An oxygen–gold defect pair (O_i–Au_Si) in c-Si (M_tot = 1 μ_B at q = 0, M_tot = 0 μ_B at q = -1) was studied in HISS (remark: such barriers missed their lab check, and real ones can be far lower), where its classical thermal barrier for electron capture from the 1D configuration-coordinate model, starting charge state 0 equals 0.38 eV, its Marcus-theory energy barrier to electron capture, initial charge 0 equals 0.30 eV and its ΔE_b for h⁺ capture (Marcus), initial charge state -1 equals 0.93 eV.
An O atom (bonded to 3 Ga; 3.29 Å from the defect) at an O vacancy (charge +2; the missing O was bonded to 1 In and 2 Ga; nearest metals In at 2.3 Å, Ga at 2.5 Å, Ga at 2.9 Å, Ga at 3.1 Å and Ga at 3.3 Å) in amorphous In-Ga oxide (In:Ga = 1:5) was studied in r2SCAN (remark: not checked against measurements; a learned potential made the glass; includes a lasting rearrangement of the glass; without the cell's charged background, about 0.2 eV higher per unit of positive charge; with the core hole its sign may differ), where its initial-state ΔBE(O 1s) vs. the O mean in the defect-free film equals 0.03 eV and its initial-state contribution to the O 1s binding energy shift, referenced to the same atom with no defect present equals -0.03 eV.
interstitially incorporated Pt in amorphous Ru46W28N26 (relaxed from the largest voids, site-averaged) was studied in r2SCAN (remark: not checked against measurements; a learned potential made the glass; an estimate, as the glass settled further at some sites), where its solution energy with respect to elemental bulk Pt equals 0.49 eV.
Within r²SCAN+rVV10, the reaction NH3 → NH2* + H* (dissociative adsorption) on bare Pd(111) (1.05 nm² cell) (remark: not checked against measurements; r2SCAN+rVV10's magnetism here may be an artefact) is found to have a ΔE_ads before reaction (negative if bound) of -1.05 eV and a product energy referenced to the separated reactants of -0.64 eV.
Within transition-state theory with Eckart tunneling on r²SCAN-D4//ωB97X-D3(BJ), the gas-phase ligand-exchange reaction SiH2I2 + Al(CH3)2Cl → SiHClI2 + AlH(CH3)2 (remark: not checked against measurements) is found to have a base-10 logarithm of the limiting high-pressure rate constant k_∞ in cm³ molecule⁻¹ s⁻¹ at 100 °C of -25.3, a base-10 logarithm of the limiting high-pressure rate constant k_∞ in cm³ molecule⁻¹ s⁻¹ at 200 °C of -23.2, a base-10 logarithm of the limiting high-pressure rate constant k_∞ in cm³ molecule⁻¹ s⁻¹ at 300 °C of -21.8 and a base-10 logarithm of the limiting high-pressure rate constant k_∞ in cm³ molecule⁻¹ s⁻¹ at 400 °C of -20.7.
Within LAK on r²SCAN geometries, an O atom (of a hydroxyl; neighbours Zn at 2.08 Å (which has 4 O), Zn at 2.11 Å (4 O), In at 2.13 Å (5 O); H at 0.988 Å; 0.99 Å from the defect) at interstitial H (charge +1; as a hydroxyl; nearest metals Zn at 2.4 Å, Zn at 2.6 Å, Ga at 2.6 Å, In at 2.8 Å and Ga at 2.8 Å) in amorphous mixed oxide of indium, gallium and zinc in the atomic proportions 1:1:2 (remark: such values missed their lab check; a learned potential made the glass) is found to have an oxygen-17 quadrupolar coupling C_Q of -5.03 MHz and a η (EFG) of 0.18.
A magnesium–lithium defect pair (Mg_Al–Li_Al) in 2H-AlN (charge -1, spin 1, about Cs symmetry, nucleus: Al with 4 N at 1.84 to 1.90 Å, 3.87 Å from the atom with the most spin, mean of 2 alike) was studied in r²SCAN on HSE06 geometries, where its e²qQ/h of ²⁷Al equals 5.05 MHz and its Voronoi atomic spin population ρ equals -0.004 electrons.
A Ga atom (neighbours O at 1.81, 1.85 and 1.86 Å; H at 1.62 Å; nearest metal Ga at 2.95 Å; 1.62 Å from the defect) at an O vacancy holding two H (charge 0; as two H on metals; the missing O was bonded to 3 Ga and 1 Zn; nearest metals Ga at 1.7 Å, Ga at 2.0 Å, Ga at 2.4 Å, Zn at 2.7 Å and Ga at 3.5 Å) in amorphous mixed oxide of indium, gallium and zinc in the atomic proportions 1:4:1 was studied in LAK on r²SCAN geometries (remark: such values missed their lab check; a learned potential made the glass), where its quadrupole interaction constant C_Q of the ⁷¹Ga nucleus equals -17.0 MHz and its η (EFG) equals 0.69.
interstitial O in amorphous In-Zn oxide (In:Zn = 1:1) (at a site where it rests at charge 0 as a peroxide ion, with O bonded to Zn at 1.96 Å, Zn at 2.09 Å, and O bonded to Zn at 2.06 Å, In at 2.13 Å, Fermi level at the conduction band minimum, against ½O2) was studied in HSE06 (remark: a learned potential made the glass; not checked against measurements, and a related check on crystals missed; a single hole may be bound too weakly; one site in one model), where its ΔE_f (charge -1) equals 1.00 eV.
H2 adsorbed on NH-precovered Rh(111) with 7.9 NH per nm² (lateral cell area: 1.01 nm²) was studied in r²SCAN+rVV10//rev-vdW-DF2 (remark: the same calculation in rev-vdW-DF2 missed its lab check on clean surfaces; the slab's lower magnetic state isn't used), where its surface binding energy of the adsorbate, E_b (negative if bound) equals -0.12 eV.
Within r2SCAN, an In atom (bonded to 6 O; 3.43 Å from the defect) at interstitial H (charge -1; as a hydroxyl; nearest metals In at 2.6 Å, In at 2.6 Å, In at 2.8 Å, In at 2.9 Å and In at 3.3 Å) in amorphous InGaO_x (In/Ga = 2/1) (remark: such values missed their lab check, which had only other elements; a learned potential made the glass; metals trap two of the electrons, and in HSE06 such forms are almost never as stable as charge +1) is found to have a ¹¹⁵In C_Q of 282 MHz and a η (EFG) of 0.80.
Within HSE06 at r²SCAN's lattice, an yttrium–carbon defect pair (Y_Hf–C_O) in HfZrO4 (space group No. 7) (polar orthorhombic phase, Hf and Zr in alternate (001) planes, charge +1, at a 3-fold site of O, C1 symmetry, local vibrational mode: the only one) (remark: its lab check passed, but had no case like this) is found to have a harmonic vibrational frequency of 978 cm-1.
O-vacancy defect near the interface of an amorphous La2O3 film on amorphous HfO2 (d = 2.3 Å from interface 1 into a-HfO2, local coordination 3 × Hf) was studied in HSE06 (remark: one site in one model), where its M_tot (spin) for charge state +2 equals 0.00 μB and its shortest Hf···Hf separation across the vacancy, charge state +2 equals 3.55 Å.
Within r²SCAN + harmonic transition-state theory, one chlorine atom introduced into the amorphous W36Si14N50 structure (mean of per-cell values, not corrected for tunneling) (remark: not checked against measurements; a cell of the glass isn't fully settled; the settled glass's own saddles weren't calculated, which makes the barrier unsure; mostly host atoms move at a saddle, so the prefactor is poor; leaves out a cell with no converged saddle; for H in metallic glasses such barriers are mostly above the measured ones; a learned potential made the glass; may be off by several orders of magnitude) is found to have a log10 of the diffusion coefficient in m²/s at 25 °C of -82.7, a log10 of the diffusion coefficient in m²/s at 100 °C of -67.5 and a log10 of the diffusion coefficient in m²/s at 400 °C of -40.6.
Antimony hopping between interstitial positions in NiSi (space group No. 62) (lattice parameters b < a < c) was studied in PBEsol on r²SCAN geometries (remark: not checked against measurements), where its migration energy along [010] equals 1.77 eV, its migration energy for three-dimensional diffusion equals 2.42 eV and its transition-state solution energy of Sb, highest saddle, vs. elemental bulk Sb equals 6.35 eV.
solid Ti2(dmae)4(C2H4O2)2 (C2H4O2 has SMILES [O-]CC[O-]) (molecular crystal, space group P-1, Z = 1 in the primitive cell) was studied in r²SCAN-D4//rev-vdW-DF2 (remark: the same calculation in rev-vdW-DF2 missed its lab check on differences between like compounds; melting and decomposition are ignored; this method overstates metal-organics' vapor pressures, on average over tenfold), where its log10 vapour pressure (Pa) at 25 °C equals -5.9, its log10 vapour pressure (Pa) at 175 °C equals 1.5, its log10 vapour pressure (Pa) at 225 °C equals 3.0, its log10 vapour pressure (Pa) at 275 °C equals 4.2 and its sublimation temperature T_sub at a vapour pressure of 1 mmHg equals 468 K.
Within r²SCAN ΔSCF on r²SCAN+rVV10 geometries, an O atom (bonded to N and Hf of the surface) of adsorbed atomic O on aminated monoclinic HfO2(001), with 3.8 bridging NH2 and 3.8 bridging OH per nm² (coverage 0.95 per nm²) (remark: its lab check passed, but had no case like this; the surface is metastable, as it has a lower form; at best metastable, as a reacted form is lower; a bond of the surface opens) is found to have a binding energy E_b of the oxygen 1s level with respect to the vacuum level of the surface without adsorbates (calibrated to one measured line) of 535.71 eV, an O 1s chemical shift referenced to the substrate's own O 1s line of 1.00 eV, an initial-state O 1s chemical shift referenced to the substrate signal of 0.06 eV and a final-state component of the O 1s CLS (referenced to the substrate line) of 0.94 eV.
An ordered monolayer of the phosphonic acid C18H39O3P (R-PO(OH)2 → RPO3H* + ½ H2, R = octadecyl) on clean ZrN(100) was studied in optB88-vdW on rev-vdW-DF2 geometries (remark: this kind of calculation missed its lab check), where its surface density that minimises the energy per adsorbed molecule (3.18, 3.82 and 4.77 compared) equals 3.82 molecules/nm².
the aqueous cleavage of the Ti-N bond of Ti(OOH)(OH)2-NHTi(OH)3 (a cluster model of titanium nitride in peroxide) by water (microsolvated by 3 additional waters, hydrolysis in pure water) was studied in ωB97M-V/C-PCM//B3LYP-D4 (remark: this method missed its lab check; includes the metal's uptake of water; the metal may hold too few waters; forms with a further bridge, which can be much lower, were left out), where its Gibbs free energy of the reactant complex relative to the separated reactants at 25 °C equals -23.0 kJ/mol, its Gibbs energy of the transition state relative to the separated reactants (Ti-N breaking and H transfer, 25 °C) equals 0.8 kJ/mol and its product-complex free energy at 25 °C, referenced to the free reactants equals -95.9 kJ/mol.
Within r2SCAN, an O atom (bonded to 1 Ga and 3 Zn; to 1 Ga and 2 Zn without the defect; 3.54 Å from the defect) at an O vacancy with one H 2.1 Å away (charge +1; as H on metal; the missing O was bonded to 3 Ga; the metals nearest to the vacant site are Ga at 1.9 Å, Ga at 2.2 Å, Ga at 2.4 Å, Zn at 2.6 Å and Zn at 2.7 Å) in amorphous GaZnO_x (Ga/Zn = 1/2) (remark: such values missed their lab check; a learned potential made the glass) is found to have an oxygen-17 quadrupolar coupling C_Q of 2.99 MHz and a η (EFG) of 0.67.
HF2⁻-mediated Si–Ge bond scission in the SiGe model cluster SiH2(GeH3)-GeH3 in water (2 additional explicit H₂O, etchant at 1 mol L⁻¹, associative reaction path) was studied in r²SCAN-D4/SMD//B3LYP-D4 (remark: this method missed its lab check; the change with temperature is unreliable; ωB97M-V's barriers for Ge and SiGe are far above those from measured etch rates), where its log10 of the per-bond transition state theory rate in s⁻¹ at 80 °C in 1 M etchant equals -0.4.
A zirconium–zinc defect pair (Zr_Al–Zn_Al) in α-Al2O3 (space group No. 167) (charge +1, spin 1/2, about C1 symmetry, nucleus: Al with 6 O at 1.85 to 1.96 Å, 1.93 Å from the atom with the most spin) was studied in PBEsol on HSE06 geometries, where its e²qQ/h of ²⁷Al equals 2.98 MHz and its Voronoi atomic spin population ρ equals -0.003 electrons.
Within PW6B95-D3(BJ)//ωB97X-D3(BJ) (ωB97X-V for some structures), the WO(CH3)F3···Ga(CH3)2F product complex formed by gas-phase ligand exchange between WOF4 and Ga(CH3)3 (spin multiplicity 1) (remark: not checked against measurements) is found to have a relative enthalpy at 298 K (vs. separated reactants) of -96.1 kJ/mol.
A C atom (in C5H5; bonded to H and 2 C, and to 2 Ta of the surface; one of 4 alike) of the adsorbed product of the step RuCp2 → Ru(C5H5)* + C5H5* on adsorbate-free Ta (110) facet (θ = 0.81 nm⁻²) was studied in PBEsol ΔSCF on r²SCAN+rVV10 geometries (remark: not checked against measurements; the product may have lower forms), where its work-function-corrected C 1s BE shift (adsorbate-free surface Φ added) relative to C bonded to H, 2 C and Ru in gas-phase Ru(C5H5)2 equals -1.08 eV.